At the PBE+D3(BJ) level, a neutral S vacancy in TaMoS2Se2 [P-6m2] (24-atom cell, from the pure elements) shows a ΔE$_f$ of 3.70 eV. According to DFT (PBEsol), a PtTe(11$\bar{2}$0) slab [R$\bar{3}$m] (7.9 Å film) has a density of states N(E) averaged over approximately E$_F$ ± 0.2 eV of 0.488 states/eV per atom. At the WC level, an alpha-titanium monoxide(1 0 0) slab [C2/m] (12.3 Å film) (remark: doubtful: it includes the strain energy of another functional's geometry) shows a γ$_{surf}$ of 2.41 J/m². At the r2SCAN meta-GGA level, neutral Va$_{\mathrm{Hf}}$ (site 1 of 2) in ordered Hf$_{0.8}$Zr$_{0.2}$N [C2/m] (30-atom cell) shows a mean outward relaxation of the nearest neighbours around the defect of 0.114 Å and a greatest distance moved by any host atom of 0.135 Å. According to DFT-LDA, In substituting for Al in GaAl [R-3m] (1 in 16) (remark: doubtful: it includes the strain energy of another functional's geometry) has a substitutional energy of 0.48 eV. At the HSE06 hybrid DFT level, SnGeSSe$_3$ [P3m1] shows a calculated largest spacing between adjacent energy levels near the Fermi level of 0.771 eV and a calculated E$_{gap}$ (HOMO-LUMO) of 0.771 eV. According to DFT (PBE), Hf$_{\mathrm{Nb}}$ in K$_2$TaNbO$_6$ [R3m] (1 in 4) (remark: doubtful) has a total spin magnetic moment of the cell of 0.314 Bohr magnetons and a highest spin moment of any atom of 0.024 Bohr magnetons. According to DFT (PBEsol), ordered ZnSe$_{0.25}$Te$_{0.75}$ [Amm2] has a unit-cell parameter a of 4.223 Å, a lattice constant b of 8.438 Å and a cell parameter along the c axis of 11.91 Å.